DFT results

Y8AsP3Se4 (R-3m, no. 166) by r2SCAN meta-GGA -> K_0 84 GPa
Sc3FeZn2 (P4/mmm) by r2SCAN meta-GGA -> average Sc Bader charge 1.41 e, average Fe Bader charge -1.52 e, average Zn Bader charge -1.35 e
Sr5In2Ga (Pbam, no. 55) by r2SCAN meta-GGA -> ΔE_f -0.38 eV atom⁻¹
Tl2SnS3 (C2/m, no. 12) by r2SCAN+rVV10 shifted to the HSE06 gap -> calculated optical absorption onset relative to E_g 0.27 eV, absorption threshold for vertical transitions at α = 10 μm⁻¹ 2.44 eV, absorption coefficient at 589 nm from direct transitions 2.5 per μm, ideal solar cell efficiency for a 0.5 μm thick absorber with direct absorption only 22.9 %